Simulation summary

| Crystal | System | Theory | Remark | Silver-107 anisotropic hyperfine interaction parameter b (with A∥ = a + 2b) [MHz] |
|---|---|---|---|---|
| 3C-SiC | silver replacing silicon (AgSi), 3C polytype, charge -1, spin 1, about C3v symmetry, nucleus: Ag with 4 C at 2.12 to 2.15 Å, part of the defect, 2.15 Å from the atom with the most spin | PBEsol on HSE06 geometries | transition-metal guests' couplings missed their lab check; the orbital term is left out, and may be large | 9.14 |
| beta-Si3N4 | silver replacing silicon (AgSi), charge 0, spin 3/2, about Cs symmetry, nucleus: Ag with 4 N at 1.97 to 2.05 Å, part of the defect, 1.97 Å from the atom with the most spin | DD-PBE0 on HSE06 geometries | transition-metal guests' couplings missed their lab check; the orbital term is left out, and may be large | -6.21 |